DFT results

* Li₂MnSiO₄ (space group Fmm2, No. 42), +0.5% biaxial strain in the (100) plane: MACE-MPA-0 (machine-learned potential) energy difference ΔE with respect to the unstrained lattice 0.222 meV per atom, mean in-plane stress σ∥ (positive = tensile) 0.662 GPa
* ordered Hf₀.₅Zr₀.₅S₂, two-dimensional (2D) nanosheet, +0.75% biaxial strain in its plane: PBEsol CBM depth below vacuum 5.26 eV